Calculated properties

DFT-HSE06 run on In2Te (Cmcm), (010) surface, 19.4 Å film finished: density of electronic states g(E) within roughly 0.2 eV on either side of the Fermi level = 0.279 states/eV per atom